First-principles data

1. adsorbed CH3CHCHC(CH3)O on Al-terminated RuAl(100): RPBE//rev-vdW-DF2 (remark: the same calculation in rev-vdW-DF2 missed its lab check on binding energies) harmonic free energy of adsorption at 10 Pa (200 °C) -0.14 eV, harmonic free energy of adsorption at 10 Pa (300 °C) 0.16 eV, harmonic free energy of adsorption at 10 Pa (400 °C) 0.46 eV
2. wurtzite ZnO with Be on 25% of the cation sites, (0001) film at -2% biaxial strain, one quasi-random Zn36Be12O48 cell: DFT-LDA (remark: not checked against measurements) static permittivity perpendicular to c (at fixed strain) 8.34, static permittivity along c (at fixed strain) 9.40
3. ligand dissociation AlH(acac)* → acac* + AlH* on the (111) facet of Ni, acac: acetylacetonate: harmonic transition-state theory on rev-vdW-DF2 (remark: this method missed its lab check on barriers; only an estimate, as no saddle converged; further bonds break past the saddle) log10 of the forward rate constant in s⁻¹ (200 °C) -9.8, log10 of the forward rate constant in s⁻¹ (300 °C) -6.0, log10 of the forward rate constant in s⁻¹ (400 °C) -3.4, log10 of the backward rate constant in s⁻¹ (300 °C, per site at unit coverages) 7.0
4. amorphous InGaZnO4 (quenching rate = 3 K/ps) with one O atom replaced by N, at an O site originally bonded to In at 2.06 Å, In at 2.09 Å, In at 2.10 Å: r2SCAN meta-GGA (remark: a learned potential made the glass; not checked against measurements, and a related check on crystals missed; one site in one model) reaction energy of filling the O vacancy (negative if favourable) (from ½N2, charge 0 when empty and -1 when filled, Fermi level at the conduction band minimum) 0.90 eV, reaction energy of filling the O vacancy (negative if favourable) (from ½N2, charge +2 when empty and -1 when filled, Fermi level at the conduction band minimum) 0.58 eV
5. reaction in which HF, acting with H3PO4, splits the Si–O bond of Si(CH3)3–OSiH3 (a cluster model of a low-dielectric-constant organosilicate) in water, 3 further explicit waters, etchant at 1 mol/L, its parts already together, direct path with no adduct: ωB97M-V/SMD//B3LYP-D4 (remark: this method missed its lab check) electronic energy of the reactant complex relative to the separated reactants -35.5 kJ/mol, electronic energy of the transition state relative to the separated reactants (Si-F forms, Si-O breaks and 4 H transfers) 36.9 kJ/mol, electronic energy of the product complex relative to the separated reactants -35.1 kJ/mol
6. gaseous isopropoxodimethylindium (InMe2(OiPr)), C atom (bonded to H, O and 2 C), isolated molecule: r2SCAN ΔSCF on r2SCAN+rVV10 geometries (remark: its lab check passed, but lacked some of these elements) core-level C 1s binding energy (from the vacuum level, calibrated to one measured line) 291.33 eV, core-level C 1s binding-energy shift (relative to C bonded to 4 H in gaseous CH4) 0.49 eV, initial-state part of the C 1s shift (relative to C bonded to 4 H in gaseous CH4) 1.51 eV, final-state (screening) part of the C 1s shift (relative to C bonded to 4 H in gaseous CH4) -1.02 eV
7. the gas-phase dissociative electron attachment e⁻ + S(OH)2 → S(OH) + OH⁻: B2GP-PLYP-D3(BJ)//ωB97X-D3(BJ) (remark: not checked against measurements) thermochemical threshold energy at 0 K 1.30 eV
8. gas-phase reaction SiH3(nBu) → SiH2 + butane: transition-state theory on ωB97M-V//PBE0-D3(BJ) (remark: not checked against measurements) log10 of the high-pressure rate constant in s⁻¹ (200 °C) -18.9, log10 of the high-pressure rate constant in s⁻¹ (300 °C) -13.2, log10 of the high-pressure rate constant in s⁻¹ (400 °C) -9.2
9. amorphous oxide with a metal composition of In:Ga:Zn = 4:1:1, O atom (bonded to 4 In; 3.94 Å from the defect) at interstitial H (charge -1; as H on metal; nearest metals In at 1.8 Å, In at 1.9 Å, Zn at 3.1 Å, In at 3.3 Å and Ga at 3.3 Å): LAK on r2SCAN geometries (remark: such values missed their lab check; a learned potential made the glass; usually not the lowest form at this charge) quadrupole coupling C_Q of ¹⁷O -1.76 MHz
10. tetragonal germania, vacancy on the oxygen sublattice (V_O), charge 0, atom: Ge with 5 O at 1.90 to 1.94 Å, 1.8 Å from the defect: r2SCAN ΔSCF (remark: such values missed their lab check) core-level Ge 2p binding-energy shift (relative to the perfect crystal) -0.84 eV, initial-state part of the Ge 2p shift (relative to the perfect crystal) -0.23 eV, final-state (screening) part of the Ge 2p shift (relative to the perfect crystal) -0.61 eV
11. reaction of the HF2⁻ anion with Ge(SiH3)(OH)2–SiH3 (model compound for SiGe) that cleaves the Ge–Si linkage in water, 4 further explicit waters, etchant at 1 mol/L, direct path with no adduct: LC-ωPBE-D3(BJ)/SMD//B3LYP-D4 (remark: this method missed its lab check; the change with temperature is unreliable; ωB97M-V's barriers for Ge and SiGe are far above those from measured etch rates) log10 of the Eyring rate per bond in s⁻¹ (80 °C, 1 mol/L of etchant) -10.6
12. RhO(CH2CHCHCH2)* fragmentation step giving RhO* + CH2CHCHCH2* on an Rh(111) slab: RPBE//rev-vdW-DF2 (remark: this method puts whole depositions too far uphill) reaction energy (each species adsorbed separately) 0.32 eV
13. tantalum (space group Im-3m), vacancy-assisted ruthenium migration, on Ta's site, paired with a vacancy of Ta: RPBE on r2SCAN geometries (remark: the same calculation in r2SCAN missed its lab check on differences between solutes) activation energy of diffusion with equilibrium vacancies 4.46 eV, activation energy of diffusion at a fixed vacancy concentration 1.51 eV
14. ZnO (P63mc) with H on 6.25% of the O sites (2.6×10²¹ cm⁻³), periodic array of neutral dopants, at the undoped r2SCAN lattice, site symmetry 3m, no spin-orbit coupling: LAK on r2SCAN geometries (remark: not checked against measurements; another form is close in energy, and other methods may prefer it; the mass is rough, as the band is strongly mixed) band velocity relative to the undoped band's (corrected for the array's band folding, at the Fermi surface) 0.51
15. H_i in a-In-Ga-Zn-O (In:Ga:Zn = 2:2:1), charge +1, as a hydroxyl whose O is bonded to Zn at 2.04 Å, In at 2.23 Å, In at 2.38 Å, with the next O 2.11 Å from H: r2SCAN meta-GGA (remark: a learned potential made the glass; this method's wavenumbers just missed their lab check) harmonic O-H stretch wavenumber 3622 cm-1, O-H bond length 0.970 Å, Bader charge of H 0.58 e
16. H-covered Si0.25Ge0.75(001)-2×1, strained to the lattice of Si (−3.0%), reaction H* + H* → H2(g) (recombinative desorption) at the two atoms of one dimer (Si-H and Si-H), 2.36 nm² cell: HSE06-D3(BJ)//r2SCAN+rVV10 (remark: r2SCAN+rVV10 missed its lab check on barriers; one random arrangement of the alloy) activation barrier 2.63 eV, reverse barrier (from the adsorbed products) 0.57 eV
17. orthorhombic antimony triselenide, carbon replacing antimony (C_Sb), on the 4c site with 5 Se neighbours at a mean 2.84 Å: G0W0@r2SCAN + r2SCAN+rVV10 relaxation energies (remark: not converged with the cell's size; not checked against measurements) transition level above valence band (+1/0) 1.05 eV
18. substrate-free Hf0.5Zr0.5O2 film 8 cation layers thick, cut parallel to the (-101) plane of the monoclinic P21/c crystal, Hf and Zr in alternate planes, with 5 H2O taken up on each face per 35 Å² cell: r2SCAN+rVV10 (remark: not checked against measurements) mean bond length of O bound to 3 cations (at the surface) 2.12 Å, mean Bader charge of O bound to 3 cations (at the surface) -1.31 e, mean bond length of OH bound to 1 cation (at the surface) 2.13 Å, mean Bader charge of OH bound to 1 cation (at the surface) -0.69 e, mean bond length of OH bound to 2 cations (at the surface) 2.20 Å, mean Bader charge of OH bound to 2 cations (at the surface) -0.71 e
19. Heusler LiNi2Sn, r2SCAN structure: r2SCAN + SOC + Boltzmann transport with a constant mean free path (remark: the same calculation in r2SCAN missed its lab check; the lattice has imaginary phonons at 295 K in one or more functionals) apparent carrier density from the size of the mean Hall coefficient at 295 K 68.7 ×10²² cm⁻³, Hall mobility at 295 K per nm of mean free path 0.123 cm²/(V s)
20. monoclinic hafnia, copper interstitial defect (Cu_i), charge 0, spin 1/2, about C1 symmetry, nucleus: O with 4 Hf at 2.12 to 2.30 Å, 2.86 Å from the atom with the most spin: HSE06 hybrid DFT (remark: this charge is never the stable one) principal ¹⁷O hyperfine value (smallest in size) -7.12 MHz, principal ¹⁷O hyperfine value (middle in size) -7.30 MHz, principal ¹⁷O hyperfine value (largest in size) -30.3 MHz, core-polarization part of the isotropic ¹⁷O hyperfine coupling 5.70 MHz
21. a-GaZnO (Ga:Zn = 1:1), O atom (bonded to 1 Ga and 2 Zn; 3.68 Å from the defect) at an O vacancy (charge +2; the missing O was bonded to 1 Ga and 2 Zn; nearest metals Ga at 1.8 Å, Zn at 2.1 Å, Zn at 2.2 Å, Ga at 3.2 Å and Zn at 3.5 Å): LAK on r2SCAN geometries (remark: such values missed their lab check; a learned potential made the glass) quadrupole coupling C_Q of ¹⁷O 3.98 MHz
22. the gas-phase dissociative electron attachment e⁻ + Mo(iPrCp) → Mo + iPrCp⁻: B2GP-PLYP-D3(BJ)//ωB97X-D3(BJ) (remark: not checked against measurements) thermochemical threshold energy at 0 K 0.67 eV
23. molybdenum–mercury neutral-atom pair in isolation, lowest electronic state found, spin-unrestricted: scalar-relativistic CCSD(T) (remark: unlike r2SCAN's) net number of unpaired spins (1.3 Å apart) 2
24. polar o-phase (Pca21) ZrO2 containing uncompensated O vacancies at a site concentration of 3.12%, (111) film at 0% biaxial strain, Zr32O62 cell: r2SCAN+rVV10 (remark: not checked against measurements) lattice constant a 5.266 Å, lattice constant b 5.062 Å, lattice constant c 5.064 Å